At the LAK on r2SCAN geometries level, an O atom (bonded to 1 In, 1 Ga and 1 Zn at 1.82 to 2.20 Å) in InGaZnO$_4$ in a low-density amorphous state at 4.75 g/cm³ (defect-free, quenched sample 6) (remark: such values missed their lab check; a learned potential made the glass) shows a ¹⁷O quadrupolar coupling constant C_Q of 5.34 MHz.